Computed values

DFT-r2SCAN gives MnCo5Ga2(100) surface in I4/mmm (10.0 Å slab) a work function of 4.81 eV.
DFT-PBEsol gives a (110) film of Ta5Mo4Co (about 9 Å thick) a lattice constant a of 4.500 Å, a lattice constant b of 15.66 Å, a mean distance to the nearest neighbour of 2.644 Å and a height between the outermost atoms of 6.754 Å.
DFT-PBEsol gives SnPbSi4Ge6 in C2 a volume of 23.8 Å³ per atom.
r2SCAN+rVV10 predicts that Pd2TeSeO6 in Cm has a volume of 14.4 Å³ per atom.
DFT-HSE06 gives Cs2TaBr6 in Fm-3m (remark: doubtful: it includes the strain energy of another functional's geometry) an energy of formation of -1.48 eV per atom.
rev-vdW-DF2 gives a neutral In-on-Ga antisite defect (site 2 of 3) in InGa5P6 in P2 (calculated in a cell of 24 atoms) a theoretical widest gap near the Fermi level of 1.252 eV and a theoretical gap between filled and empty levels of 1.252 eV.
r2SCAN+SOC predicts that the (100) surface of Ti2Bi in I4/mmm (6.1 Å film) has a theoretical band gap of 0.00 eV.
DFT-HSE06 predicts that the (11-20) surface of Ba2SnTe3 in P-3m1 (9.5 Å film) has an electron affinity of 2.27 eV.
DFT-r2SCAN predicts that Ba3ZrTa2O9 in P4/mmm has a lattice constant a of 4.129 Å and a lattice constant c of 12.39 Å.
DFT-PBEsol predicts that BaCuO4 in P-1 has a theoretical band gap of 0.72 eV.
DFT-HSE06 gives SrPt2Zn4 in P42/mnm a theoretical band gap of 0.00 eV.
DFT-PBEsol gives YTlSSe in P63mc a hole mass (harmonic mean over directions) of 0.288 m_e, a shear modulus (Hill average) of 25.27 GPa, a Young's modulus (Hill average) of 64.23 GPa, an elastic constant C11 of 79.13 GPa and an elastic constant C12 of 28.78 GPa.
DFT-r2SCAN predicts that Co substituting for Ru in BaRu4Sb12 in Im-3 (1 in 8) has a density of states within about 0.4 eV of the Fermi level of 0.532 states/eV per atom.
r2SCAN+D3(BJ)-ATM gives a neutral Cd vacancy defect (site 2 of 2) in CdBiSb in P1 (calculated in a cell of 36 atoms) a density of states within about 0.4 eV of the Fermi level of 0.362 states/eV per atom.
DFT-r2SCAN gives V3Zn2N(001) surface in P4132 (9.7 Å slab) a mean distance to the nearest neighbour of 2.104 Å, a distance between the film's outermost nuclei of 8.941 Å and a shortest distance between two atoms of 1.801 Å.
DFT-r2SCAN gives the (100) surface of Rb2MgCl2I2 in I4/mmm (7.6 Å film) a theoretical band gap of 3.77 eV.